First-principles data

- MnNi6Al in P4/mmm: r2SCAN meta-GGA bulk modulus 193 GPa